First-principles data

compound  space group  system  theory  remark  E$_{f}$ [eV atom⁻¹]
orthorhombic VMnIrCo  Pmmm  -  N12  doubtful: it includes the strain energy of another functional's geometry  -0.29
hexagonal Y$_{3}$Zn$_{2}$In$_{3}$  P$\bar{6}$2m  -  optPBE-vdW  doubtful: it includes the strain energy of another functional's geometry  -0.42
trigonal Sc$_{3}$Pd$_{2}$Cu  P$\bar{3}$m1  -  PBEsol  -  -0.69
monoclinic Cu$_{2}$In$_{3}$Si$_{2}$  C2/m  -  PET-MAD-S 1.6 (machine-learned potential)  -  0.24
C5H2BrI2N  P21/c  -  r2SCAN+D3(BJ)  -  0.06
orthorhombic scandium(III) telluride  Fddd  -  r2SCAN  -  -1.45
Ni2Co3RuSi4  C2/m  -  PBEsol  -  -0.51
rhombohedral SnIn$_{6}$Te$_{10}$  R$\bar{3}$m  -  LDA  doubtful: it includes the strain energy of another functional's geometry  -0.26
hexagonal ordered Ba$_{0.5}$Ca$_{0.5}$Si$_{2}$  P6/mmm  -  LDA  doubtful: it includes the strain energy of another functional's geometry  -0.44
orthorhombic Co$_{2}$PdAl$_{4}$  Imm2  -  HSE06  -  -0.25
FeCo5Ga2  I4/mmm  -  MACE-MPA-0 (machine-learned potential)  -  -0.13
triclinic C$_{8}$H$_{6}$N$_{2}$O$_{2}$Se$_{4}$  P$\bar{1}$  -  HSE06+D3(BJ)  doubtful: it includes the strain energy of another functional's geometry  -0.06
monoclinic ordered Ga$_{2.5}$Al$_{0.5}$NAs$_{2}$  Cm  -  r2SCAN  -  -0.34
triclinic LiB$_{3}$S$_{5}$  P1  -  HSE06  -  -0.62
orthorhombic lanthanum tantalate  Pbca  -  MS-PBEl  doubtful: it includes the strain energy of another functional's geometry  -3.16
trigonal Nb$_{3}$WTi$_{2}$C$_{6}$  P$\bar{3}$m1  -  PBEsol  -  -0.63
orthorhombic TiPt$_{3}$Ag$_{2}$  Cmmm  -  r2SCAN  -  -0.45
rhombohedral ordered Mg$_{0.2}$Cd$_{0.8}$S$_{0.2}$Se$_{0.8}$  R3m  -  PBEsol  -  -0.70
tetragonal MoCu$_{2}$  I4/mmm  -  MS2  -  0.18
orthorhombic LaNi$_{3}$PtIn$_{6}$  Amm2  -  r2SCAN+rVV10  -  -0.41
tetragonal Mn$_{2}$FeSi  I4/mmm  -  RPA@PBEsol  doubtful: it includes the strain energy of another functional's geometry  -0.24
orthorhombic MgTiHgGa  Pmmm  -  r2SCAN  -  -0.23
Y2MgAl  P4/mmm  -  PBEsol  -  -0.29
Y4SnTe4  C2/m  -  PBEsol  -  -1.30
cubic Lu$_{6}$In$_{2}$O  Fm$\bar{3}$m  -  MACE-MPA-0 (machine-learned potential)  -  -0.91
tetragonal Zr$_{4}$RuRh  P4/mmm  -  PET-OMat-S (machine-learned potential)  -  -0.49
Fe2Ga2S5  P-3m1  -  LDA  not the ground state; doubtful  -0.57
Pb2SnZnTe4  P4/mmm  -  PET-MAD-S 1.6 (machine-learned potential)  -  -0.33
trigonal Pb$_{3}$Si$_{4}$C$_{5}$  P3m1  -  HSE06  doubtful: it includes the strain energy of another functional's geometry  1.11
antiperovskite tetracobalt nitride  -  -  RPA@PBEsol  doubtful: it includes the strain energy of another functional's geometry  0.11
Pt8Ni  I4/mmm  -  HSE06  doubtful  -0.14
trigonal In$_{4}$NP$_{2}$Sb  P3m1  P3m1 ordering, 30% unlike pairs  PBEsol  -  0.06